Calculated properties

| crystal | system | method | remark | adsorption energy of the intact molecule, negative when bound [eV] |
|---|---|---|---|---|
| Ru(0001), with a quarter layer of O in hcp hollows (2×2) | (cyclopentadienyl)tris(dimethylamido)hafnium adsorbed, 1.01 nm² cell | r²SCAN+rVV10 | not checked against measurements; crowded by its periodic images; the adsorbed molecule has a nearly broken bond | -2.56 |
| bare Pt(111) | (cyclopentadienyl)tris(dimethylamido)hafnium adsorbed, 1.07 nm² cell | optB88-vdW//r²SCAN+rVV10 | not checked against measurements; its electronic state is in doubt | -2.70 |
| clean (110) facet of W | tetrakis(dimethylamido)hafnium adsorbed on a full inhibitor layer of dichlorodimethylsilane (bound by SiMe2Cl2 → SiC2H6* + 2 Cl*; 2.0 per nm²), less one molecule per cell,, in-plane cell area 1.48 nm² | optB88-vdW//r²SCAN+rVV10 | not checked against measurements | -1.12 |
| clean (111) facet of Cu | bis(ethylcyclopentadienyl)ruthenium adsorbed on a full inhibitor layer of thiophene (bound by thiophene → C4H3S* + ½ H2; 4.7 per nm²), in-plane cell area 1.48 nm² | optB88-vdW//r²SCAN+rVV10 | not checked against measurements | -0.91 |
| amorphous HfO2 with 6.7 OH/nm² | (cyclopentadienyl)indium adsorbed on a full inhibitor layer of (dimethylamino)trimethylsilane (bound by SiMe3(NMe2) + H* → SiC3H9* + C2H7N; 2.5 per nm²), less one molecule per cell,, in-plane cell area 1.19 nm² | ωB97M-V//r²SCAN+rVV10 | not checked against measurements; one patch of a glass that a learned potential made | -0.85 |
| methylated a-SiO2 representing SiOCH, with surface densities of 2.8 nm⁻² for Si-CH3 and 1.4 nm⁻² for OH | (1,3-cyclohexadiene)(methylcyclopentadienyl)iridium adsorbed on a full inhibitor layer of (dimethylamino)trimethylsilane (bound by SiMe3(NMe2) + H* → SiC3H9* + C2H7N; 0.7 per nm²), in-plane cell area 1.45 nm² | optB88-vdW//r²SCAN+rVV10 | not checked against measurements; one patch of a glass that a learned potential made; the slab may have a lower form | -0.89 |
| TiN (100), bare | Co(CO)3(NO) adsorbed on a full inhibitor layer of butanethiol (bound by BuSH → C4H9S* + ½ H2; 5.6 per nm²), less one molecule per cell,, in-plane cell area 1.78 nm² | r²SCAN+rVV10 | not checked against measurements; its electronic state is in doubt; the reference layer relaxed to a lower form | -0.39 |
| Si(110) covered by a monolayer of hydrogen (one atom bound to each uppermost Si) | RuO4 adsorbed, in-plane cell area 1.25 nm² | HSE06-D3(BJ)//r²SCAN+rVV10 | not checked against measurements; a lower, reacted state exists; an electron probably moves on adsorption | -0.36 |
| amorphous Si3N4 with 4.3 F and 4.3 NH per nm² | bis(ethylcyclopentadienyl)ruthenium adsorbed, 1.16 nm² cell | HSE06-D3(BJ)//r²SCAN+rVV10 | not checked against measurements; crowded by its periodic images; one patch of a glass that a learned potential made; the slab has a lower form | -1.00 |
| amorphous-like RuO2 layer on Ru(0001) with 3.8 surface OH per nm² (modelling Ru's native oxide) | tetrakis(dimethylamido)hafnium adsorbed on a full inhibitor layer of 3-hexyne (bound by hexyne → C6H10*; 0.6 per nm²), in-plane cell area 1.57 nm² | optB88-vdW//r²SCAN+rVV10 | not checked against measurements; its electronic state is in doubt; one patch of a glass that a learned potential made | -3.02 |
| amorphous WO3 with 4.1 OH per nm² (a model of tungsten's native oxide), carrying the product of MoO2(acac)2 → MoO2(acac)* + acac* | H2 adsorbed, in-plane cell area 1.46 nm² | r²SCAN+rVV10 | not checked against measurements; one patch of a glass that a learned potential made; the precursor's own reaction is doubtful | -0.07 |
| amorphous MoO3 with 4.1 OH per nm² (a model of molybdenum's native oxide), carrying the product of O-H* + Ru(dmpd)2 → O-Ru(dmpd)* + Hdmpd | H2 adsorbed, 1.46 nm² cell | r²SCAN+rVV10 | not checked against measurements; one patch of a glass that a learned potential made; the precursor's own reaction is doubtful | -0.14 |
| amorphous Al2O3 with 7.2 F per nm² | bis(ethylcyclopentadienyl)ruthenium adsorbed, 1.11 nm² cell | HSE06-D3(BJ)//r²SCAN+rVV10 | not checked against measurements; one patch of a glass that a learned potential made; the slab has a lower form | -1.38 |
| clean (110) facet of Mo | Mo(CO)6 adsorbed on a full inhibitor layer of butyltrihydroxysilane (bound by Si(nBu)(OH)3 → SiC4H11O3* + ½ H2; 5.2 per nm²), less one molecule per cell,, in-plane cell area 1.54 nm² | optB88-vdW//r²SCAN+rVV10 | not checked against measurements; the reference layer relaxed to a lower form | -0.65 |
| (0001) surface of wurtzite CoO bearing 5.7 bridging OH groups per square nanometre, representing cobalt native oxide | MoO2Cl2 adsorbed on a full inhibitor layer of acetylacetone (enol) (bound by Hacac + OH* → C5H7O2* + H2O; 2.8 per nm²), less one molecule per cell,, in-plane cell area 1.40 nm² | rev-vdW-DF2//r²SCAN+rVV10 | not checked against measurements; includes a rearrangement of the surface; this method nearly closes the oxide's gap | -2.97 |
| fully OH-covered 4H-SiC(0001) with one OH on each top Si site | (cyclopentadienyl)tris(dimethylamido)hafnium adsorbed, in-plane cell area 0.98 nm² | HSE06-D3(BJ)//r²SCAN+rVV10 | not checked against measurements; on the hexagonally stacked one of this polytype's two terraces | -0.80 |
| hydroxylated hexagonal La2O3(0001), with 10.0 OH per nm² | MoCl5 adsorbed, 1.20 nm² cell | HSE06-D3(BJ)//r²SCAN+rVV10 | not checked against measurements; includes a rearrangement of the surface; the slab has a lower form; the surface has many forms, and lower ones may exist | -4.85 |